Computed values

Compound, Symmetry, System, Method, Result
monoclinic Be2HgZnSe4, Cm, +3.6% shear strain between [100] and [010], MACE-MPA-0 (machine-learned potential), strain energy per atom 2.038 meV atom⁻¹; shear stress component 0.824 GPa
orthorhombic ordered Mg0.75Zn0.25O, Pmmm, +1.2% biaxial strain in the (001) plane, PET-OMAD-S (machine-learned potential), strain energy per atom 3.119 meV atom⁻¹; half-trace of the in-plane stress tensor (compression negative) 4.270 GPa